Computed values

According to LAK ΔSCF on r2SCAN geometries, a metal with a share of the trapped electrons at interstitial H (charge -1; with two electrons trapped on metals) in In-Ga-O in the amorphous phase (In:Ga at. ratio 2:1) (remark: not checked against measurements; a learned potential made the glass; most sites may ionize in a larger cell; some sites aren't minima in HSE06; most sites include a lasting rearrangement of the glass; most sites are probably less stable than at charge +1) has a site-to-site variation (1σ) in the Ga 2p core-level shift across the 10 sites where the atom in question is Ga of 0.21 eV.